Compound  Case  Functional  Remark  Result
decomposition of adsorbed SiH(CH3)2 to adsorbed SiHCH3 and adsorbed CH3 on the Ir(111) surface  -  harmonic transition-state theory on r²SCAN+rVV10//rev-vdW-DF2  the same calculation in rev-vdW-DF2 missed its lab check on barriers; the path may rise further; only an estimate, as no saddle converged; a reactant or product has no intact minimum; further bonds break past the saddle  log10 of the forward rate constant in s⁻¹ (200 °C) 11.0; log10 of the forward rate constant in s⁻¹ (300 °C) 11.2; log10 of the forward rate constant in s⁻¹ (400 °C) 11.3
the reaction CH3N(CH)CH2* + O* → CH3N(CH)CH* + OH* on Mo(110)  -  harmonic transition-state theory on r²SCAN+rVV10//rev-vdW-DF2  the same calculation in rev-vdW-DF2 missed its lab check on barriers  log10 of the forward rate constant in s⁻¹ (200 °C, per site at unit coverages) -1.5; log10 of the forward rate constant in s⁻¹ (300 °C, per site at unit coverages) 1.0; log10 of the forward rate constant in s⁻¹ (400 °C, per site at unit coverages) 2.8; log10 of the backward rate constant in s⁻¹ (300 °C, per site at unit coverages) 7.6
elementary step CH3CH2CH2* + * → CH3CH2CH* + H* on RuAl(100) with Al termination  -  harmonic transition-state theory on optB88-vdW//rev-vdW-DF2  the same calculation in rev-vdW-DF2 missed its lab check on barriers  log10 of the forward rate constant in s⁻¹ (200 °C) -6.0; log10 of the forward rate constant in s⁻¹ (300 °C) -2.7; log10 of the forward rate constant in s⁻¹ (400 °C) -0.4; log10 of the backward rate constant in s⁻¹ (300 °C, per site at unit coverages) 2.9
reaction Ru(acac)2(CO)* → Ru(acac)2* + CO* on Ru(10-11)  acac: acetylacetonate  harmonic transition-state theory on optB88-vdW//rev-vdW-DF2  the same calculation in rev-vdW-DF2 missed its lab check on barriers; an earlier saddle may be higher; no saddle was found on the path  log10 of the forward rate constant in s⁻¹ (200 °C) 12.5; log10 of the forward rate constant in s⁻¹ (300 °C) 12.8; log10 of the forward rate constant in s⁻¹ (400 °C) 13.1; log10 of the backward rate constant in s⁻¹ (300 °C, per site at unit coverages) 13.0
elementary step cyclo[CH2CH2CH2CH2CHCH]* → cyclo[CH2CH2CH2CHCHCH]* + H* over Si-terminated MoSi2(112) (tetragonal phase)  -  harmonic transition-state theory on rev-vdW-DF2  this method missed its lab check on barriers  log10 of the forward rate constant in s⁻¹ (200 °C) 6.7; log10 of the forward rate constant in s⁻¹ (300 °C) 8.0; log10 of the forward rate constant in s⁻¹ (400 °C) 8.8; log10 of the backward rate constant in s⁻¹ (300 °C, per site at unit coverages) 5.8; log10 of the reaction probability per collision from the gas (300 °C) -0.1
formation of surface-bound EtCp and one O adatom from the adsorbed ring species cyclo[C(CH2CH3)(O)CHCHCHCH] on Rh(211)  -  harmonic transition-state theory on optB88-vdW//rev-vdW-DF2  the same calculation in rev-vdW-DF2 missed its lab check on barriers  log10 of the forward rate constant in s⁻¹ (200 °C) 8.8; log10 of the forward rate constant in s⁻¹ (300 °C) 9.6; log10 of the forward rate constant in s⁻¹ (400 °C) 10.1; log10 of the backward rate constant in s⁻¹ (300 °C, per site at unit coverages) -0.3
C2H4(a) → CH2CH(a) + H(a) on the Si-terminated (111) face of TiSi2, Strukturbericht C54  -  harmonic transition-state theory on RPBE//rev-vdW-DF2  -  log10 of the forward rate constant in s⁻¹ (200 °C) 5.7; log10 of the forward rate constant in s⁻¹ (300 °C) 7.0; log10 of the forward rate constant in s⁻¹ (400 °C) 7.9; log10 of the backward rate constant in s⁻¹ (300 °C, per site at unit coverages) 6.9; log10 of the reaction probability per collision from the gas (300 °C) -9.3
the reaction CH2C* → CHC* + H* on Al-terminated Al3Ta(110)  -  harmonic transition-state theory on r²SCAN+rVV10//rev-vdW-DF2  the same calculation in rev-vdW-DF2 missed its lab check on barriers  log10 of the forward rate constant in s⁻¹ (200 °C) 0.5; log10 of the forward rate constant in s⁻¹ (300 °C) 2.7; log10 of the forward rate constant in s⁻¹ (400 °C) 4.3; log10 of the backward rate constant in s⁻¹ (300 °C, per site at unit coverages) 8.7
elementary step SiHF2* + * → SiHF* + F* on TaSi2(10-12) with Si termination  -  harmonic transition-state theory on rev-vdW-DF2  this method missed its lab check on barriers; the surface itself rearranges  log10 of the forward rate constant in s⁻¹ (200 °C) 10.0; log10 of the forward rate constant in s⁻¹ (300 °C) 10.4; log10 of the forward rate constant in s⁻¹ (400 °C) 10.8; log10 of the backward rate constant in s⁻¹ (300 °C, per site at unit coverages) 10.0
reaction AlH(CH3)2* → AlH(CH3)* + CH3* on Al/Ni-terminated NiAl(110) precovered with 8.5 CO per nm²  surface cell area 0.94 nm²  harmonic transition-state theory on optB88-vdW//rev-vdW-DF2  the same calculation in rev-vdW-DF2 missed its lab check on clean surfaces' barriers  log10 of the forward rate constant in s⁻¹ (200 °C) 6.3; log10 of the forward rate constant in s⁻¹ (300 °C) 7.4; log10 of the forward rate constant in s⁻¹ (400 °C) 8.1
detachment of the N,N'-dimethylacetamidinate ligand from Al(Me-amd)I* to form AlI* + Me-amd* on RhAl(110) with a mixed Al–Rh top layer  Me-amd: N,N'-dimethylacetamidinate  harmonic transition-state theory on rev-vdW-DF2  this method missed its lab check on barriers; a pose with a barely broken bond is lower; DFT didn't follow the whole path  log10 of the forward rate constant in s⁻¹ (200 °C) 3.3; log10 of the forward rate constant in s⁻¹ (300 °C) 4.5; log10 of the forward rate constant in s⁻¹ (400 °C) 5.3
cleavage of Al(C2H5)3Br* into Al(C2H5)2Br* and C2H5* on γ-TiAl(110) terminated by Al  -  harmonic transition-state theory on r²SCAN+rVV10//rev-vdW-DF2  the same calculation in rev-vdW-DF2 missed its lab check on barriers; only an estimate, as no saddle converged; the slab's lower magnetic state isn't used; further bonds break past the saddle  log10 of the forward rate constant in s⁻¹ (200 °C) 7.2; log10 of the forward rate constant in s⁻¹ (300 °C) 8.2; log10 of the forward rate constant in s⁻¹ (400 °C) 8.9; log10 of the backward rate constant in s⁻¹ (300 °C, per site at unit coverages) 3.6